crystal, system, functional, remark, result
clean Mo(110) surface, "reaction MoO2Cl2 → MoO2Cl* + Cl* at a full inhibitor layer of tris(dimethylamino)(methyl)silane (bound by SiMe(NMe2)3 → SiC5H15N2* + C2H6N*; 1.3 per nm²), less one molecule per cell,, 1.54 nm² supercell, gas pressure 10 Pa", transition-state theory on optB88-vdW//r2SCAN+rVV10, not checked against measurements; an upper limit; with estimated vibrations, lg of the reactive collision probability at the surface at 400 °C 0.0
"Si(100)-(2×1), with one H on each dimer atom", "reaction Si-H* + Hf(OiPr)4 → Si-OiPr* + HfH(OiPr)3 (Hf(OiPr)4 = tetraisopropoxohafnium), 2.36 nm² cell, gas at 10 Pa", transition-state theory on HSE06-D3(BJ)//r2SCAN+rVV10, r2SCAN+rVV10 missed its lab check on sticking probabilities, "log10 of the site-normalized net reaction rate in s⁻¹ at 150 °C, with competing channels neglected -5.3; log10 of the site-normalized net reaction rate in s⁻¹ at 250 °C, with competing channels neglected -5.0; log10 of the site-normalized net reaction rate in s⁻¹ at 350 °C, with competing channels neglected -4.8; log10 of the site-normalized net reaction rate in s⁻¹ at 450 °C, with competing channels neglected -4.6"
clean W(110) surface, "reaction Mo(NMe2)4 → C8H23MoN4* + H* (by C-H scission; Mo(NMe2)4 = tetrakis(dimethylamido)molybdenum) at a full inhibitor layer of butanethiol (bound by BuSH → C4H9S* + ½ H2; 6.1 per nm²), 1.48 nm² supercell, gas pressure 10 Pa", transition-state theory on r2SCAN+rVV10, "not checked against measurements; from a constrained structure, not a true saddle; with estimated vibrations", activation energy for reaction out of the adsorbed state from the Arrhenius equation at 250 °C 7.41 eV; log10 of the prefactor of the reaction from the adsorbed state in s⁻¹ at 250 °C 8.6; base-10 logarithm of the unimolecular rate constant from the adsorbed state in s⁻¹ at 250 °C -62.8; lg of the reactive collision probability at the surface at 250 °C -78.1
clean Cu(111) surface, "reaction Ru(PhEt)(Et-chd) → Ru(Et-chd)* + PhEt* (Ru(PhEt)(Et-chd) = (1-ethyl-1,4-cyclohexadiene)(ethylbenzene)ruthenium) at a full inhibitor layer of aniline (bound by aniline → C6H6N* + ½ H2; 5.4 per nm²), 1.48 nm² supercell, gas pressure 10 Pa", transition-state theory on optB88-vdW//r2SCAN+rVV10, "not checked against measurements; a higher saddle may lie on the way; a surface atom is drawn up, over an unknown barrier; from a constrained structure, not a true saddle; with estimated vibrations", "activation energy for reaction out of the adsorbed state from the Arrhenius equation at 250 °C 2.54 eV; base-10 logarithm of the unimolecular rate constant from the adsorbed state in s⁻¹ at 250 °C -10.4; log10 of the backward rate constant (s⁻¹) at 250 °C 6.4; base-10 logarithm of the per-site forward rate in s⁻¹ at 250 °C, assuming no reverse reaction -17.6"
2×1 reconstruction of the Si0.5Ge0.5 (100) surface terminated with one hydrogen per dimerized atom, "reaction Si-H* + Hf(NEtMe)4 → Si-Hf(NEtMe)3* + HNEtMe (Hf(NEtMe)4 = tetrakis(ethylmethylamido)hafnium), 1.22 nm² supercell", r2SCAN+rVV10, not checked against measurements; one random arrangement of the alloy, "adsorbed-product state energy with respect to the isolated reactants -0.56 eV; reaction energy from the separated reactants to the separated products -0.16 eV; E(separated products) − E(separated reactants), with the surface annealed -0.28 eV; energy of desorption of the volatile product 0.40 eV"
"Cu2O(100) with 5.6 bridging OH per nm² (a model of copper's native oxide), carrying the product of O-H* + Ru(acac)2(CO)2 → O-Ru(acac)(CO)2* + Hacac", "H2 adsorbed, 1.43 nm² cell", rev-vdW-DF2//r2SCAN+rVV10, not checked against measurements; the precursor's own reaction is doubtful; the reference surface relaxed to a lower form, molecular adsorption energy (negative if bound) -0.53 eV
clean TiN (100) facet, "inhibitor layer of (dimethylamino)dimethyl(3,3,3-trifluoropropyl)silane (bound by SiMe2(C2H4CF3)(NMe2) → SiC7H15NF3* + ½ H2), supercell area 1.78 nm², surface density 0.6 molecules per nm²", r2SCAN+rVV10, this layer may not form, "fractional surface coverage by the molecules' van der Waals spheres 0.32; largest opening diameter 8.3 Å; mean h_top of the molecules, measured from the surface 5.5 Å"
a-Al2O3 slab with 7.2 surface OH per nm², "reaction O-H* + MoO2Br2 → O-MoO2Br* + HBr at a full inhibitor layer of aniline (bound by aniline + OH* → C6H6N* + H2O; 4.5 per nm²), 1.11 nm² supercell, gas pressure 10 Pa", transition-state theory on HSE06-D3(BJ)//r2SCAN+rVV10, "not checked against measurements; from a constrained structure, not a true saddle; one patch of a glass that a learned potential made; the slab has a lower form; the top may be a constrained point on the way into the layer; with estimated vibrations", base-10 logarithm of the unimolecular rate constant from the adsorbed state in s⁻¹ at 400 °C 0.7